SevenNet-0 (machine-learned potential) predicts that Sn2GeSiO8 (Cmm2, no. 35) (under biaxial strain of -3.6% in the (010) plane, other dimensions fixed) has a total energy per atom referenced to zero strain of 53.29 meV/atom and an average of the two in-plane principal stresses (tension taken as positive) of -24.29 GPa.
r²SCAN predicts that MoSi2-type OsAl2 (under biaxial strain of +0.8% in the (001) plane) has a total energy per atom referenced to zero strain of 2.207 meV/atom and an average of the two in-plane principal stresses (tension taken as positive) of 3.158 GPa.
SevenNet-0 (machine-learned potential) predicts that Zr2CSn MAX phase (under biaxial strain of +1.5% in the (0001) plane, other dimensions fixed) has a total energy per atom referenced to zero strain of 6.268 meV/atom and an average of the two in-plane principal stresses (tension taken as positive) of 3.536 GPa.
SevenNet-0 (machine-learned potential) gives a sheet of In6TeS5 (+0.75% uniaxial strain along a shortest lattice vector) a total energy per atom referenced to zero strain of 0.176 meV/atom and a uniaxial stress (tension positive) of 0.240 N/m.
EAM (force field) gives Ag2Al3 (P-3m1, no. 164) (-3% axial strain in the [0001] direction) a total energy per atom referenced to zero strain of 5.008 meV/atom and a σ (uniaxial, tension positive) of -2.894 GPa.
PET-OMAD-S (machine-learned potential) gives gamma-TiCu (P4/nmm) (-3% uniaxial strain along [001], other dimensions held) a total energy per atom referenced to zero strain of 8.222 meV/atom and a σ (uniaxial, tension positive) of -6.643 GPa.
MACE-MPA-0 (machine-learned potential) predicts that KFeCl3 (Pnma, no. 62) (under biaxial strain of +0.75% in the (010) plane) has a total energy per atom referenced to zero strain of 0.355 meV/atom and an average of the two in-plane principal stresses (tension taken as positive) of 0.301 GPa.
CHGNet 0.3.0 (machine-learned potential) predicts that CsCl-type lithium auride (Pm-3m, no. 221) (+1.5% shear deformation between [001] and [110]) has a total energy per atom referenced to zero strain of 0.223 meV/atom and a shear stress σs of 0.282 GPa.
GGA-PBEsol predicts that indium orthophosphate (P3_121, no. 152) (+4.5% shear deformation between [1-100] and [11-20]) has a total energy per atom referenced to zero strain of 0.648 meV/atom and a shear stress σs of 0.337 GPa.
GGA-PBE predicts that Li16Ta2N8O (R-3, no. 148) (under biaxial strain of -1.5% in the (0001) plane) has a total energy per atom referenced to zero strain of 2.377 meV/atom and an average of the two in-plane principal stresses (tension taken as positive) of -2.392 GPa.
MACE-MPA-0 (machine-learned potential) predicts that Ge6TeSe5 (Cm, no. 8) (+1.2% axial strain in the [001] direction) has a total energy per atom referenced to zero strain of 0.388 meV/atom and a σ (uniaxial, tension positive) of 0.399 GPa.
rigid-ion Morse (force field) gives ilmenite-type ZnSnO3 (R-3) (+1.5% biaxial strain in the (0001) plane) a total energy per atom referenced to zero strain of 5.379 meV/atom and an average of the two in-plane principal stresses (tension taken as positive) of 5.024 GPa.
GGA-PBEsol gives YAl3Ga2N6 (P3m1, no. 156) (under biaxial strain of -1.2% in the (0001) plane) a total energy per atom referenced to zero strain of 4.874 meV/atom and an average of the two in-plane principal stresses (tension taken as positive) of -6.908 GPa.
GGA-PBE gives zinc-blende CdTe (F-43m) (+1% uniaxial strain along [001], other dimensions held) a total energy per atom referenced to zero strain of 0.543 meV/atom and a σ (uniaxial, tension positive) of 0.458 GPa.
RPBE+U gives SrCaTi2O6 (Cmmm, no. 65) (under biaxial strain of -2% in the (001) plane) a total energy per atom referenced to zero strain of 8.460 meV/atom and an average of the two in-plane principal stresses (tension taken as positive) of -5.649 GPa.
PET-OMat-S (machine-learned potential) gives In2GaAs3 (Imm2, no. 44) (+4.5% shear deformation between [001] and [100]) a total energy per atom referenced to zero strain of 6.441 meV/atom and a shear stress σs of 1.672 GPa.